First-principles data

## Co(0001) (clean surface), surface Co atom (bonded to 9 Co, and to F of the adsorbate; 0.1 Å above the adsorbate-free surface's top heavy atom; one of 4 alike) beside reacted F2 (split into 2 × F (on Co)), areal coverage of 1.19 per square nanometer
r²SCAN+rVV10 results
remark: other products may be lower
shortest bond length Co-Co: 2.39 Å
longest bond length Co-Co: 2.60 Å
bond length Co-F (to the adsorbate): 2.01 Å